ScPd4ZnInGa (space group Immm) was studied in MS1 (remark: doubtful: it includes the strain energy of another functional's geometry), where its ΔE_mix vs. Immm ScPd4ZnGa2 and Immm ScPd4ZnIn2 equals 7.044 meV per atom.